formula & symmetry & system & method & result \\
\hline
orthorhombic Y$_6$Ni$_6$Al$_2$Ga & Immm, no. 71 & - & r2SCAN meta-GGA & calculated energy band gap 0.0 eV \\
1T-hafnium ditelluride & - & - & TM & mean density of states in a window of roughly ±0.4 eV centred on E$_F$ 0.251 states/eV per atom \\
orthorhombic RuNi$_3$Al$_4$ & Cmmm, no. 65 & Ru-site Au, substitution level 1/4 & GGA-PBEsol & mean density of states in a window of roughly ±0.4 eV centred on E$_F$ 0.460 states/eV per atom \\
Mg3Au2In & P4/mmm & (101) surface, 9.5 Å film & DFT-LDA & work function 4.1 eV \\